## Hf4Al3 (P6/mmm, #191)
DFT (r2SCAN) results
total magnetic moment per atom: 0.0 μB/atom

## CoAuO2 (P6_3/mmc, #194), temperature: 300
Boltzmann equation in PET-OMat (on a structure that the potential relaxed and DFT didn't) results
phonon mean free path at 50% cumulative lattice thermal conductivity at room temperature (BTE, machine-learning potential): 78.5 nm